Simulation summary

DFT-r2SCAN gives Ra₃Sc₄O₉ in R-3m an energy above the convex hull of 0.0 meV atom⁻¹, a cohesive energy of 6.32 eV/atom, a theoretical density of 7.00 g/cm3 and a SOC-corrected formation energy of -3.444 eV/atom.